Simulation summary

Crystal; Symmetry; System; Functional; Softest optical mode frequency at q = 0 (negative if unstable) [cm⁻¹]
In2PSb; P-4m2; +3.6% shear strain between [100] and [001]; PET-OMat-S (machine-learned potential); 49.37